Calculated properties

According to DFT-r2SCAN, Na$_3$VOS$_3$ (Pnma, orthorhombic) has a low-frequency dielectric constant of 8.1.

At the DFT-r2SCAN level, Na2Al2Si3O10·2H2O (Fdd2) shows a low-frequency dielectric constant of 4.7. Measurements on it find a static permittivity of 5.5 (natrolite).

According to DFT-r2SCAN, CaMg$_3$Si$_4$O$_{12}$ (C2, monoclinic) has a low-frequency dielectric constant of 7.3.

At the r2SCAN and r2SCAN+rVV10 level, Cs$_2$Hg$_3$Sn$_2$S$_8$ (P-1, triclinic) shows a low-frequency dielectric constant of 11.0.

According to DFT-r2SCAN, VFe$_4$AlSi$_2$ (R-3m, rhombohedral) has a low-frequency dielectric constant of 55.1.

At the DFT-r2SCAN level, ε-In$_2$S$_3$ shows a low-frequency dielectric constant of 18.8. Experimentally, In2S3 (β, I41/amd) has a static permittivity of 13.5 (300 K, n-type).

According to r2SCAN and r2SCAN+rVV10, Ba5Bi2O2 (P4/mmm) has a low-frequency dielectric constant of 31.9.

At the DFT-r2SCAN level, Mg$_2$B$_{24}$C (P-4n2, tetragonal) shows a low-frequency dielectric constant of 10.2.

At the r2SCAN and HSE06 level, Gd$_2$O$_2$Se (P-3m1, trigonal) shows a low-frequency dielectric constant of 14.1.

At the r2SCAN and r2SCAN+rVV10 level, tetragonal TmAgTe2 shows a low-frequency dielectric constant of 17.5.

According to r2SCAN and HSE06, Nd$_3$NiAlS$_7$ (P6$_3$, hexagonal) has a low-frequency dielectric constant of 14.6.

At the DFT-r2SCAN level, pyrite-type MgO$_2$ shows a low-frequency dielectric constant of 6.3.